Simulation summary

## cubic perovskite SrSiO₃, Ti_Sr, 1 out of 8
r2SCAN meta-GGA results
remark: doubtful
substitution energy: 3.49 eV

## WCo₈ [No. 139], Zn_Co (next to 10 Co and 2 W), 1 out of 24
SevenNet-0 (machine-learned potential) results
substitution energy: 0.72 eV

## B-V₂O₅, Mo_V, 1 out of 12
AM05 results
remark: doubtful: it includes the strain energy of another functional's geometry
substitution energy: 1.13 eV

## ordered inverse spinel Zn₂TiO₄, vanadium substitutional on Ti, 1 out of 4
r2SCAN+D3(BJ) results
substitution energy: 2.26 eV

## Pt₅Pd₂Zn [No. 139], Ir_Pt (next to 8 Pt and 4 Zn), 1 out of 25
HSE06 hybrid DFT results
substitution energy: 0.37 eV

## Ag₅Se₄ [No. 87], Au_Ag (6-fold site), 1 out of 15
HSE06 hybrid DFT results
remark: doubtful: it includes the strain energy of another functional's geometry
substitution energy: 0.21 eV

## Ba2Ag [P31m], Cd substituting for Ag (site 1 of 2), 1 in 9
MACE-MPA-0 (machine-learned potential) results
substitution energy: -0.12 eV

## wurtzite InAs, Ti_In, 1 out of 18
optPBE-vdW results
remark: doubtful: it includes the strain energy of another functional's geometry
substitution energy: -0.18 eV

## Hf₂Zr₂VS₁₀ [No. 12], Ti_Zr, 1 out of 4
vdW-DF-cx results
remark: doubtful: it includes the strain energy of another functional's geometry
substitution energy: 0.52 eV

## MoRu₂Ni [No. 123], Fe_Ru, 1 out of 16
DFT (PBEsol) results
substitution energy: 0.05 eV

## kesterite Cu₂ZnGeS₄, Hf_Cu (site 1 of 2), 1 out of 10
DFT (PBEsol) results
substitution energy: 0.39 eV

## WGe2 [I4/mmm], Pt substituting for W, 1 in 9
WC results
remark: doubtful: it includes the strain energy of another functional's geometry
substitution energy: 0.72 eV

## TiMnPtAl [No. 216], vanadium substitutional on Ti, 1 out of 8
HSE06 hybrid DFT results
remark: doubtful: it includes the strain energy of another functional's geometry
substitution energy: 1.67 eV

## Ba2Zn2O2SeTe [P3m1], N substituting for Se, 1 in 4
r2SCAN meta-GGA results
substitution energy: 4.30 eV

## TaW₃Se₅Te₃ [No. 156], As_Se (site 1 of 5), 1 out of 15
rVV10 results
substitution energy: 1.25 eV

## Al₇P₄As₃ [No. 5], Se_P (site 2 of 2), 1 out of 8
r2SCAN meta-GGA results
substitution energy: 0.81 eV

## MoO₃-II, Cd_Mo, 1 out of 8
r2SCAN meta-GGA results
remark: doubtful: it includes the strain energy of another functional's geometry
substitution energy: 10.41 eV

## In₂SnS₅ [No. 1], Se_S (site 2 of 5), 1 out of 20
r2SCAN+SOC results
remark: doubtful: it includes the strain energy of another functional's geometry
substitution energy: 0.07 eV

## HfCo₄Ag [No. 216], Al_Co, 1 out of 16
DFT (PBEsol) results
substitution energy: -0.85 eV

## Cd2SnS2Se [P3m1], As substituting for Se, 1 in 4
DFT-LDA results
remark: doubtful: it includes the strain energy of another functional's geometry
substitution energy: 1.04 eV

## WTiMo₂S₈ [No. 156], Nb_Mo (site 1 of 2), 1 out of 6
HSE06+D3(BJ) results
substitution energy: -0.54 eV

## MgGeN2 [I-42d], As substituting for N, 1 in 20
r2SCAN meta-GGA results
substitution energy: 3.04 eV

## YB4 [P4/mbm], Ta substituting for Y, 1 in 8
r2SCAN meta-GGA results
substitution energy: 4.06 eV

## HfZr₂MoC₄ [No. 160], Mn_Mo, 1 out of 4
PET-OMat-S (machine-learned potential) results
substitution energy: 1.10 eV